methylated amorphous SiO2 with 2.8 Si-CH3/nm² and 1.4 OH/nm² (model of SiOCH), reaction OH* + EtSH → SEt* + H2O (EtSH = ethanethiol), 1.45 nm² cell
functional: optB88-vdW//r2SCAN+rVV10
remark: r2SCAN+rVV10 missed its lab check on barriers; one patch of a glass that a learned potential made; the slab may have a lower form
activation barrier relative to the adsorbed state: 1.73 eV
ETS relative to the separated reactants: 0.95 eV

otherwise chlorine-covered, 2×1-reconstructed (001) surface of silicon, reaction SiCl4(g) → SiCl3* + Cl* (dissociative adsorption) at the two atoms of one dimer (bare Si and bare Si), 2.36 nm² cell
functional: RPBE//r2SCAN+rVV10
remark: r2SCAN+rVV10 missed its lab check on barriers
activation energy Ea measured from the adsorbed state: 0.70 eV
TS energy relative to isolated reactants: 1.11 eV
energy barrier in the reverse direction: 1.72 eV
overall Ea (max. rise from any state to a later state): 1.11 eV